{"compound": "Pd6Ge2As(10-10) slab", "space_group": "P-62m, #189", "system": "d_slab = 17.8 Å", "method": "HSE06", "WF [eV]": 4.66}
{"compound": "TaNb2W8", "space_group": "C2/m", "system": "(001) surface, 6.9 Å film", "method": "r2SCAN+SOC", "WF [eV]": 3.82}
{"compound": "MgNi5", "system": "slab model of the (010) surface, approximately 11 Å thick, with Au on the outermost Ni sites", "method": "HSE06", "remark": "doubtful", "WF [eV]": 5.01}
{"compound": "V3W5(110) slab", "space_group": "P4/mmm, #123", "system": "d_slab = 6.5 Å", "method": "r2SCAN+SOC", "WF [eV]": 4.90}
{"compound": "PuCl3", "system": "2D sheet", "method": "PBEsol", "WF [eV]": 5.52}
{"compound": "ScNiP(100) slab", "space_group": "Pnma, #62", "system": "d_slab = 6.3 Å", "method": "LDA", "WF [eV]": 4.34}
{"compound": "Ca2AlSi", "system": "slab model of the (010) surface, slab thickness of about 11 Å, surface indexed in the ordered cell", "method": "LDA", "WF [eV]": 2.67}
{"compound": "ε-Ti2N(101) slab", "system": "d_slab = 7.7 Å", "method": "HSE06", "WF [eV]": 2.99}